First-principles data

bare Co(0001) surface, ordered monolayer of the sulfonic acid C18H38O3S (R-SO3H → RSO3* + ½ H2, R = octadecyl), packing density 4.76 molecules/nm², 1 per supercell / r2SCAN+rVV10 on rev-vdW-DF2 geometries (remark: not checked against measurements; uncertain by about 0.2 μB) / change in the ferromagnetic slab's spin moment on coating 0.3 μB per molecule